Simulation summary

Within r²SCAN, HoAu [Pm-3m] is found to have a distance between the nearest holmium and gold atoms of 3.08 Å.